Calculated properties

crystal, space group, system, functional, remark, result
"m-HfO2 (011) slab in vacuum (P21/c, 8 cation layers)", -, H2O uptake: 3 per 37 Å² per face, r²SCAN+rVV10, this method missed its lab check, "E_surf (mean of both faces, relative to the crystal and free H2O at 0 K) -0.18 J/m2; mean H2O uptake energy per molecule, relative to the adsorbate-free film (negative if downhill) -1.680 eV"
α-cristobalite SiO2(101) with 4.9 single silanols per nm², -, "C atom (in C12H15HfS; bonded to H, 2 C and Hf; one of 8 alike) of the adsorbed product of the step O-Hf(MeCp)2(OMe)* + H2S → O-Hf(MeCp)2(SH)* + MeOH (earlier: Hf(MeCp)2Me(OMe) binds at O-H and loses Me as CH4), coverage 0.61 per nm²", HSE06 ΔSCF on r²SCAN+rVV10 geometries, "its lab check passed, but had no case like this; the product may have lower forms", C 1s XPS binding energy referred to the vacuum level of the surface before adsorption and calibrated to a single measured peak 290.28 eV
gas-phase electron-impact dissociative ionization e + IrCl2(NH2) → IrCl(NH2)⁺ + Cl + 2e, -, -, CCSD(T)//ωB97X-D3(BJ), not checked against measurements, thermodynamic threshold energy at 0 K 11.94 eV
(111)Si/SiO2 structure, -, "Si atom (bonded to 1 H at 1.53 Å, 1 O at 1.72 Å and 3 Si at 2.33 to 2.50 Å; bonded to the added H; 0.4 Å into the Si from the interface) at interstitial H (charge -1; 0.5 Å into the amorphous SiO2 from the interface) in a stack", HSE06 ΔSCF, atoms' shifts narrowly missed their lab check; one small model of the interface; the frozen core made Si's shifts 12% too large in test molecules, Si 2p core-level shift relative to the same atom in the defect-free structure -0.95 eV
OH-terminated amorphous InGaZnO4 (6.9 OH nm⁻²), -, "Cl atom (bonded to In of the surface; accepting an H bond from O) of reacted SiMe3Cl (split into C3H9Si (on O) and Cl (on In)), adsorption density 0.86 nm⁻²", PBEsol ΔSCF on r²SCAN+rVV10 geometries, "its lab check passed, but had no case like this; one small patch, and a learned potential made the glass; the surface is metastable, as it has a lower form; other products may be lower", Cl 2p3/2 XPS binding energy referred to the vacuum level of the surface before adsorption and calibrated to a single measured peak 203.54 eV
a single W adatom on one layer of pseudomorphic Zn on Cu(111), -, -, transition-state theory on PBEsol with r²SCAN+rVV10's prefactor, "not checked against measurements; the adatom is metastable, as it's lower once it enters or rearranges the surface; functionals disagree on its spin; the added element's arrangement is assumed", single-path hopping rate in the most favourable direction at 25 °C 18000 s⁻¹; single-path hopping rate in the most favourable direction at 100 °C 910000 s⁻¹; single-path hopping rate in the most favourable direction at 250 °C 7.9e+07 s⁻¹; single-path hopping rate in the most favourable direction at 400 °C 9.3e+08 s⁻¹
"Cr–Pt pair (neutral atoms, isolated)", -, "lowest-lying state found, classical elastic scattering, repulsive part of the interaction, Cr initially at rest, vs. Pt lab kinetic energy", scalar-relativistic r²SCAN, not checked against measurements, nuclear stopping cross-section S_n(E) at E = 475 eV 653 eV Å²; nuclear stopping cross-section S_n(E) at E = 1426 eV 1280 eV Å²; nuclear stopping cross-section S_n(E) at E = 4752 eV 2470 eV Å²; nuclear stopping cross-section S_n(E) at E = 14256 eV 4080 eV Å²
substitutional Sr_Hf defect at the (100) 180° domain wall of Pca2_1 Hf0.5Zr0.5O2, -, "with the tetragonal pattern reversed and the polar layers in register, cations ordered in planes that alternate along c, charge -2, defect at (0, 0, 0) of the non-polar parent's cell, one defect per 51 Å² of wall, wall moving with oxygen crossing the cation plane", r²SCAN+rVV10, not checked against measurements, "domain-wall motion barrier without the defect, for the same wall area 0.112 eV"
reaction Co(CO)* → Co* + CO* on Si-terminated CoSi2(111) precovered with 16.1 Si per nm², -, supercell area of 1.12 nm², rev-vdW-DF2, this method missed its lab check on clean surfaces' barriers; the saddle has no imaginary mode on a rigid slab; the top lies below the separated reactants or products, "intrinsic activation energy of the surface step, from the adsorbed reactant 1.75 eV; reverse activation barrier from the separately adsorbed products -0.02 eV; change in transition-state energy from the clean surface, with both energies relative to the gas 0.76 eV"
W5Si3, I4/mcm, "Si vacancy, site of multiplicity 4 and symmetry 422", PBEsol + dilute-defect thermodynamics, the same calculation in r2SCAN missed its lab check on diffusion in compounds, "E_f^eff (300 °C, stoichiometric) 0.88 eV; Arrhenius formation energy at 300 °C in Si-rich material (0.2 at.% excess Si) 1.83 eV; Arrhenius formation energy at 300 °C in W-rich material (0.2 at.% excess W) 0.52 eV"
amorphous In-Ga-Zn-O (In:Ga:Zn = 2:1:2), -, "O atom (bonded to 1 Ga and 3 Zn; 2.84 Å from the defect) at an O vacancy (charge 0; the missing O was bonded to 1 In, 1 Ga and 2 Zn; nearest metals Zn at 1.6 Å, Ga at 1.8 Å, Zn at 1.8 Å, In at 2.9 Å and Zn at 3.4 Å)", HSE06 on r²SCAN geometries, such values missed their lab check; a learned potential made the glass, NQCC C_Q for ¹⁷O -3.03 MHz
gaseous [VI4]2, -, -, PBE0-D3(BJ), a ground state's spin is unsure, ΔE(BS singlet − triplet) 0.4 kJ mol⁻¹
orthorhombic KAu3Sn3, Pmmn, r2SCAN-optimized geometry with lattice parameters a < b < c, LAK + Boltzmann transport with a constant relaxation time, the same calculation in r2SCAN missed its lab check on Hall coefficients for a constant mean free path, "ordinary Hall coefficient for B ∥ a and ω_cτ ≪ 1 at 295 K (R_H < 0 for electrons) 3.18 ×10⁻¹⁰ m³/C; normal Hall coefficient at 295 K (low field along b, negative for n-type conduction) -1.36 ×10⁻¹⁰ m³/C; weak-field ordinary Hall constant at 295 K for a c-axis field (positive if hole-like) -2.67 ×10⁻¹⁰ m³/C; direction-averaged ordinary low-field Hall coefficient R_H at 295 K (negative for electrons) -0.282 ×10⁻¹⁰ m³/C"
H(ads) on Ru(0001) with an existing CH coverage of 9.8 nm⁻², -, supercell area of 1.02 nm², optB88-vdW//rev-vdW-DF2, the same calculation in rev-vdW-DF2 missed its lab check on clean surfaces, formation energy E_f with respect to gaseous H2 -0.44 eV; adsorption energy relative to that on the clean surface (positive = destabilized) 0.11 eV
gaseous HfCl3(OH), -, name: trichloro(hydroxo)hafnium, r²SCAN-D4//ωB97X-D3(BJ), not checked against measurements, vertical ionization energy 10.92 eV; adiabatic ionization potential 10.85 eV; adiabatic EA 0.66 eV; negative-ion vertical detachment energy 2.17 eV
the reaction MoF6* → MoF5* + F* on Mo(321) precovered with 10.8 H per nm², -, 1.11 nm² cell, optB88-vdW//rev-vdW-DF2, the same calculation in rev-vdW-DF2 missed its lab check on clean surfaces' barriers; an adsorbed state may be short-lived; a ligand has nearly left the adsorbed molecule; further bonds break past the saddle, "intrinsic activation energy of the surface step, from the adsorbed reactant 0.01 eV"